Within CHGNet 0.3.0 (machine-learned potential), the (001) fcc Cu surface (3.6 Å slab) is found to have a γ_surf of 1.12 J/m^2. As measured, Cu (Fm-3m) has a mean surface energy of 1.725 J/m².
Within PET-OMAD-S+D3(BJ) (machine-learned potential), an isolated sheet of hexagonal Al2SSe (P63mc, No. 186) (2-layer-thick film) is found to have an energy of cleavage of 0.44 J/m^2.
Within GGA-PBEsol, Nb substituting for Hf (next to 2 S, 2 Se and 2 Te) in a sheet of Hf2SSe2Te (8.33% Nb) (remark: doubtful) is found to have a work function of 4.91 eV.
Within PET-OMat-S+D3(BJ) (machine-learned potential), an isolated sheet of monoclinic Ga5InTe6 (Cm, No. 8) (2-layer-thick film) is found to have an energy of cleavage of 0.31 J/m^2.